[GAM] SnAl₂MnO₆ (No. 146): calculated energy band gap = 1.35 eV
[HSE03] AgNa2AsS4 (Pmn21): calculated energy band gap = 2.47 eV
[vdW-DF-cx] C₁₀H₂₄N₂NiO₆ (No. 5), P = 4 GPa: calculated energy band gap = 1.39 eV
[PBEsol+DMFT] AlCr₇ (No. 139): calculated energy band gap = 0.00 eV
[r2SCAN] Rh3Ru5 (P2/m): calculated energy band gap = 0.00 eV
[HSE12s] PdHf₂N (No. 63), under uniaxial strain of +2% in the [100] direction: calculated energy band gap = 0.00 eV
[LDA (VWN)] Ga₆AuCa (No. 123), P = 5 GPa: calculated energy band gap = 0.00 eV
[r2SCAN+SOC] C₆H₁₀Cl₄N₄Sn (No. 2), P = 1.5 GPa: calculated energy band gap = 1.71 eV